Simulation summary

We ran r2SCAN on Cu₂La₅Pd (space group I4/mcm) and found that its states at Fermi level is 0.95 per eV per atom and its unenhanced Sommerfeld coefficient is 17.92 mJ/(mol K²).
We ran r²SCAN+rVV10 on Ba₂MgPt (space group P3m1) and found that its states at Fermi level is 0.15 per eV per atom and its unenhanced Sommerfeld coefficient is 1.40 mJ/(mol K²).
When SrF (space group P4/nmm) is calculated with r²SCAN+rVV10, the states at Fermi level is 0.21 per eV per atom and the unenhanced Sommerfeld coefficient is 1.00 mJ/(mol K²).
We ran r2SCAN on Ba₃GaZn₂ (space group C2/c) and found that its states at Fermi level is 0.48 per eV per atom and its unenhanced Sommerfeld coefficient is 6.78 mJ/(mol K²).
When AuBa₄O (space group I4₁/a) is calculated with r2SCAN, the states at Fermi level is 0.47 per eV per atom and the unenhanced Sommerfeld coefficient is 6.72 mJ/(mol K²).
When Al₃OY₆ (space group Cmc2₁) is calculated with r2SCAN, the states at Fermi level is 0.59 per eV per atom and the unenhanced Sommerfeld coefficient is 14.0 mJ/(mol K²).
When AlSr₂ (space group I4/mmm) is calculated with r2SCAN, the states at Fermi level is 0.44 per eV per atom and the unenhanced Sommerfeld coefficient is 3.12 mJ/(mol K²).
When IrLa₂ (space group Cmc2₁) is calculated with r2SCAN, the states at Fermi level is 0.63 per eV per atom and the unenhanced Sommerfeld coefficient is 4.41 mJ/(mol K²).
We ran r2SCAN on MnNdSi (space group P4/nmm) and found that its states at Fermi level is 0.18 per eV per atom, its unenhanced Sommerfeld coefficient is 1.29 mJ/(mol K²) and its net moment without 4f moments is 0.00 μB per formula unit.
When CePdP (space group P63/mmc) is calculated with r2SCAN, the states at Fermi level is 0.27 per eV per atom and the unenhanced Sommerfeld coefficient is 1.89 mJ/(mol K²).
When AlSr₃ (space group P4/mmm) is calculated with r2SCAN, the states at Fermi level is 0.37 per eV per atom and the unenhanced Sommerfeld coefficient is 3.48 mJ/(mol K²).
We ran r²SCAN+rVV10 on GaSr₂ (space group I4/mmm) and found that its states at Fermi level is 0.43 per eV per atom and its unenhanced Sommerfeld coefficient is 3.06 mJ/(mol K²).